Calculated properties

DFT (r2SCAN) predicts that Lu4Hf4Ni2Al9 (P-6m2, #187) has a highest magnetic moment on any atom of 0.14 Bohr magnetons, a saturation magnetization of 0.02 T, an unsigned degree of spin polarisation at EF of 10 % and a magnetic energy difference ΔE = E_other − EFM (lowest-energy other order) of 1 meV per magnetic atom. DFT (r2SCAN) gives LaFe4Co8 (I4/mmm, #139) a V/N of 12.9 A^3/atom. PBE+U predicts that β-manganese(IV) oxide (P42/mnm, #136) has a magnetization M of 0.00 Bohr magnetons per atom. DFT (r2SCAN) gives V2Cl5F (Fdd2) a magnetic energy difference ΔE = E_other − EFM (lowest-energy other order) of -4 meV per magnetic atom. DFT (r2SCAN) gives CeCo4B4 (P42/nmc, #137) an E_form of -0.39 eV per atom. DFT (r2SCAN) predicts that Ir2MnAl (Cmcm, #63) has a theoretical density of 14.12 g/cm^3, a decomposition energy (negative if stable) of 14 meV per atom, an atomisation energy per atom of 6.02 eV per atom and a DOS(EF) of 0.33 per eV per atom. DFT (r2SCAN) predicts that Mg2Tl (Cmcm, #63) has a theoretical density of 6.13 g/cm^3, an atomisation energy per atom of 1.88 eV per atom and a DOS(EF) of 0.358 per eV per atom. Measurements on Mg2Tl (Fe2P type, P-62m) find a density of 6.05 g/cm³ (powder, X-ray density). DFT (r2SCAN) predicts that Eu2NiCuAs2 (Pc) has an E_form of -0.95 eV per atom.